DFT results

Calculations on Nb3O2N [P4/mmm] with MACE-MPA-0 (machine-learned potential) yield a mixing enthalpy with respect to Pm3̄m NbO and Pm3̄m NbN of 25.75 meV per atom.